Simulation summary

| Crystal | Symmetry | Method | Result |
|---|---|---|---|
| In5As3P2 | #36 | r²SCAN | ΔE_f -0.38 eV atom⁻¹ |
| MoSb2O8 | #4 | r²SCAN | net magnetization 0.00 μ_B/atom |
| Mg2Zn3Sb4O15 | P3c1 | r²SCAN | average volume per atom 10.8 A^3/atom |
| FeNi15Cu4 | P21/m | r²SCAN | incompressibility 202 GPa |